{"compound": "Ti3Pt4Bi4", "space_group": "I-42m", "system": "+1% biaxial strain in the (100) plane", "method": "hybrid DFT (HSE06)", "calculated band gap [eV]": 0.78}
{"compound": "Au3Cu4Si", "space_group": "P4/mmm, no. 123", "method": "DFT (r2SCAN)", "calculated band gap [eV]": 0.00}
{"compound": "ReTe2Cl12", "space_group": "P-1, no. 2", "system": "under uniaxial strain of -1.2% in the [001] direction", "method": "hybrid DFT (HSE06)", "calculated band gap [eV]": 2.35}
{"compound": "MgHgPt3Si", "space_group": "R3m, no. 160", "system": "in the unit cell of MgZnPt3Si", "method": "v2-sregTM", "calculated band gap [eV]": 0.00}
{"compound": "CrVO4-type AlPO4", "method": "hybrid DFT (HSE06)", "calculated band gap [eV]": 7.29, "experimental value": "AlPO4 (phase not stated): optical gap 8.1 eV"}
{"compound": "Tl2MnF4", "space_group": "I4/mmm", "system": "on the lattice of Cs2MnF4", "method": "hybrid DFT (HSE06)", "calculated band gap [eV]": 3.09}
{"compound": "Ba3Mg2Cu2Bi4", "space_group": "P-3m1, no. 164", "system": "-2% biaxial strain parallel to (0001)", "method": "hybrid DFT (HSE06)", "calculated band gap [eV]": 0.46}
{"compound": "TbTe", "space_group": "Fm-3m, no. 225", "system": "+2% biaxial strain parallel to (110)", "method": "hybrid DFT (HSE06)", "calculated band gap [eV]": 0.00}
{"compound": "Nb2Ti3V4", "space_group": "P-3m1, no. 164", "method": "hybrid DFT (HSE06)", "calculated band gap [eV]": 0.00}
{"compound": "Mn2FeCoC4", "space_group": "I-4", "system": "-3.6% uniaxial strain along [001]", "method": "hybrid DFT (HSE06)", "calculated band gap [eV]": 0.00}
{"compound": "Ga6AsP5", "space_group": "C222, no. 21", "system": "under uniaxial strain of -0.8% in the [010] direction", "method": "DFT (r2SCAN)", "calculated band gap [eV]": 1.69}
{"compound": "Ba3C", "space_group": "Cmme, no. 67", "method": "r²SCAN+D3(BJ)", "calculated band gap [eV]": 0.00}
{"compound": "BaAg2Ge3", "space_group": "P6/mmm, no. 191", "system": "in the unit cell of BaAg2Sn3", "method": "DFT (PBEsol)", "calculated band gap [eV]": 0.00}
{"compound": "Ag3CuSe2", "space_group": "R32, no. 155", "system": "-0.5% biaxial strain parallel to (11-20)", "method": "HSE03", "calculated band gap [eV]": 0.31}
{"compound": "BaCaSr2Zn2Bi4", "space_group": "Cm, no. 8", "system": "under biaxial strain of +3% in the (001) plane, other dimensions fixed", "method": "DFT (r2SCAN)", "remark": "doubtful: the gap is so narrow that the bands may be crossed or inverted", "calculated band gap [eV]": 0.12}
{"compound": "MgV2O2F8", "space_group": "C2/m, no. 12", "system": "at a pressure of 1 GPa", "method": "LDA+U", "calculated band gap [eV]": 3.62}
{"compound": "MnNi2In3", "space_group": "P4/mmm, no. 123", "method": "hybrid DFT (HSE06)", "calculated band gap [eV]": 0.00}
{"compound": "Zr3Si2GeN8", "space_group": "Cm", "system": "at 10 GPa", "method": "DD-r²SCANH", "calculated band gap [eV]": 1.66}
{"compound": "Fe3As", "space_group": "Pm-3n, no. 223", "method": "HISS", "calculated band gap [eV]": 0.00}
{"compound": "MgAuP", "space_group": "P63/mmc", "system": "at 12 GPa", "method": "vdW-DF2", "calculated band gap [eV]": 0.00}
{"compound": "Mg2GeSn3O6", "space_group": "Cm, no. 8", "system": "in the unit cell of Mg2CdSn3O6", "method": "hybrid DFT (HSE06)", "calculated band gap [eV]": 1.81}
{"compound": "VMoN2", "space_group": "P-6m2, no. 187", "method": "r²SCAN+D3(BJ)", "calculated band gap [eV]": 0.00}
{"compound": "C2CdN2Se2", "space_group": "C2/m, no. 12", "system": "at a pressure of 0.5 GPa", "method": "rVV10", "calculated band gap [eV]": 1.19}
{"compound": "Ag3YGa2Se6", "space_group": "I-4", "method": "DFT (r2SCAN)", "calculated band gap [eV]": 1.28}
{"compound": "TiAlPt10P2", "space_group": "I4/mmm, no. 139", "method": "hybrid DFT (HSE06)", "calculated band gap [eV]": 0.00}
{"compound": "Ga5AlN3P3", "space_group": "Cm, no. 8", "method": "DFT (LDA)", "remark": "doubtful: the gap is so narrow that the bands may be crossed or inverted", "calculated band gap [eV]": 0.07}
{"compound": "AsSbSeTe2", "system": "sheet", "method": "DFT (r2SCAN)", "calculated band gap [eV]": 0.70}
{"compound": "H4GeNBr3", "space_group": "R3, no. 146", "system": "in the unit cell of H4GeNCl3", "method": "HSE06+D3", "remark": "doubtful: two programs disagree under rev-vdW-DF2", "calculated band gap [eV]": 2.15}
{"compound": "ordered Cs0.5Rb0.5H", "space_group": "P4/mmm, no. 123", "system": "under biaxial strain of +2.4% in the (110) plane, other dimensions fixed", "method": "DFT (LDA)", "calculated band gap [eV]": 2.08}
{"compound": "RbMg3CdP3", "space_group": "Pmm2, no. 25", "system": "in the unit cell of CsMg3CdP3", "method": "DFT (LDA)", "calculated band gap [eV]": 1.17}
{"compound": "HfTa3", "space_group": "Fm-3m, no. 225", "method": "BEEF-vdW", "calculated band gap [eV]": 0.00}
{"compound": "Pt2Ge2TeSe", "space_group": "P21, no. 4", "method": "DFT (LDA)", "remark": "doubtful: the gap is so narrow that the bands may be crossed or inverted", "calculated band gap [eV]": 0.10}